DFT results

When ordered Ba0.4Sr0.6MnO3 (P4/mmm) is calculated with r2SCAN+U, the cell volume per atom is 11 Å3/atom.